{"formula": "chlorine-terminated silicon (100) in the 2×1 reconstruction (one Cl at each end of every dimer)", "case": "one impact of a neutral 25 eV Xe atom, normal incidence, impact parameter 1.91 Å to Si (1.2 Å below the top) and 0.14 Å to another Si (2.5 Å below the top), slab at 0 K, depths below the host's highest atom, negative above it", "xc": "r2SCAN molecular dynamics", "remark": "one trajectory, not a mean", "potential energy change ΔV at 1.3 fs along the trajectory [eV]": -0.04, "potential energy change ΔV at 11.6 fs along the trajectory [eV]": 0.03, "potential energy change ΔV at 22.3 fs along the trajectory [eV]": 0.46, "potential energy change ΔV at 33.2 fs along the trajectory [eV]": 1.59, "potential energy change ΔV at 44.5 fs along the trajectory [eV]": 2.83, "potential energy change ΔV at 56.1 fs along the trajectory [eV]": 2.59}
{"formula": "amorphous In-Ga-Zn-O (In:Ga:Zn = 3:1:1)", "case": "In atom (with a share of the trapped electrons; neighbours O at 2.17, 2.18, 2.30 and 2.35 Å; nearest metal In at 2.87 Å; 4.0 Å from the defect) at interstitial H (charge -1; as a hydroxyl; nearest metals Ga at 2.4 Å, Ga at 2.4 Å, In at 3.0 Å, In at 3.0 Å and Zn at 3.3 Å)", "xc": "LAK ΔSCF on r2SCAN geometries", "remark": "not checked against measurements; a learned potential made the glass; metals trap two of the electrons, and in HSE06 such forms are almost never as stable as charge +1; includes a lasting rearrangement of the glass; without the cell's charged background, about 0.2 eV higher per unit of positive charge", "ΔBE(In 3d) relative to the In mean in the defect-free film [eV]": -0.08}
{"formula": "InGaZnO4 in the amorphous state", "case": "Ga atom (neighbours O at 1.79, 1.87 and 1.96 Å; nearest metal Zn at 2.92 Å; 3.05 Å from the defect) with the most spin in its sphere at an O vacancy holding one H (charge 0; as H on metal; the missing O was bonded to 3 In and 1 Zn; nearest metals Zn at 1.8 Å, In at 2.2 Å, In at 2.4 Å, In at 2.6 Å and Zn at 3.0 Å)", "xc": "r2SCAN meta-GGA", "remark": "not checked against measurements; a learned potential made the glass; it may ionize in a larger cell; this method's Ga and In couplings were 30 to 70% too small in two measured radicals; the isotropic part lacks core polarization; this form is never the stable one in HSE06", "⁶⁹Ga Fermi-contact hyperfine constant [MHz]": 2559, "principal value of A(⁶⁹Ga) with the smallest magnitude [MHz]": 2489, "principal value of A(⁶⁹Ga) with the second-largest magnitude [MHz]": 2491, "largest-magnitude principal component of the gallium-69 hyperfine interaction [MHz]": 2698}
{"formula": "F/W(100) with 7.5 F atoms nm⁻² adsorbed on the originally clean surface", "case": "removal of one surface atom as WF6(g), lateral cell area of 0.80 nm²", "xc": "RPBE//r2SCAN+rVV10", "remark": "not checked against measurements; an upper bound; r2SCAN+rVV10's magnetism here may be an artefact", "ΔE_removal at the most favorable site found, with any ligands drawn from the surface [eV]": 7.52}
{"formula": "Ga2O3 in the amorphous state", "case": "O atom (bonded to 2 Ga; 3.88 Å from the defect) at interstitial H (charge -1; as H on metal; nearest metals Ga at 1.5 Å, Ga at 2.6 Å, Ga at 3.4 Å, Ga at 3.4 Å and Ga at 3.5 Å)", "xc": "HSE06 on r2SCAN geometries", "remark": "such values missed their lab check; a learned potential made the glass; usually not the lowest form at this charge", "nuclear quadrupole coupling constant C_Q of ¹⁷O [MHz]": -6.81}
{"formula": "baddeleyite-type hafnium dioxide", "case": "tantalum substituting for hafnium paired with yttrium substituting for hafnium, most stable configuration of each charge state", "xc": "HSE06 hybrid DFT", "remark": "the supercell may bias an open shell's anisotropy; not checked against measurements", "linear strain dependence of the formation energy under in-plane biaxial tension on (001), defect charge +1, Fermi level pinned at the valence band edge [meV/%]": -56, "formation energy change per unit tensile strain under [100] uniaxial stress, q = +1, EF at the valence band maximum [meV/%]": -12}
{"formula": "aluminum nitride", "case": "zinc substituting for aluminum paired with zinc substituting for aluminum, net charge +1, electron spin 3/2, roughly Cs local symmetry", "xc": "HSE06 hybrid DFT", "spin population summed over all Al atoms [electrons]": -0.01, "spin population summed over all N atoms [electrons]": 2.83, "spin population summed over all Zn atoms [electrons]": 0.17}
{"formula": "amorphous In-Ga-Zn-O (In:Ga:Zn = 1:1:2)", "case": "O atom (bonded to 1 In and 2 Zn; 2.63 Å from the defect) at an O vacancy (charge +2; the missing O was bonded to 1 Ga and 3 Zn; nearest metals Zn at 2.1 Å, Zn at 2.3 Å, Ga at 2.9 Å, Zn at 2.9 Å and Zn at 3.4 Å)", "xc": "r2SCAN meta-GGA", "remark": "such values missed their lab check; a learned potential made the glass", "nuclear quadrupole coupling constant C_Q of ¹⁷O [MHz]": 3.62, "quadrupole asymmetry parameter η": 0.32}
{"formula": "Ti2AlN", "sg": "P63/mmc", "case": "oxygen interstitial, most favorable position, O surrounded by 3 Al and 2 Ti atoms, with respect to O in gaseous O2", "xc": "r2SCAN meta-GGA", "remark": "not checked against measurements", "heat of solution without zero-point correction [eV]": -3.78, "ZPE-corrected solution energy [eV]": -3.75}
{"formula": "Pt2Al3", "sg": "P-3m1", "case": "C at a vacancy of Pt near Pt on Al's site, single substitution at one Al site, Wyckoff 2d", "xc": "RPBE", "remark": "not checked against measurements", "formation energy relative to that of off-center C on Al's site, at the 2d Al site [eV]": -0.53}
{"formula": "the reaction (CH3)3CNH2* → CH3C(CH2)(CH3)NH2* + H* on Rh(111) precovered with 9.9 F per nm²", "case": "1.01 nm² cell", "xc": "r2SCAN+rVV10//rev-vdW-DF2", "remark": "the same calculation in rev-vdW-DF2 missed its lab check on clean surfaces' barriers; the slab's lower magnetic state isn't used", "transition-state energy relative to the adsorbed reactant [eV]": 0.57, "coverage-induced shift of the transition-state energy from its clean-surface value, both relative to the gas phase [eV]": -1.03}
{"formula": "molybdenum", "sg": "Im-3m", "case": "magnesium as a solute on the (110) face, one terrace-adsorbed Mg atom per 8.1 Å of ledge, on an unreconstructed vicinal (5 4 -1) face with ledges along [1-11] and terraces 11.5 Å across", "xc": "DFT (PBEsol)", "height relative to the unrelaxed terrace [Å]": 2.16, "closest Mg-Mo contact [Å]": 2.77}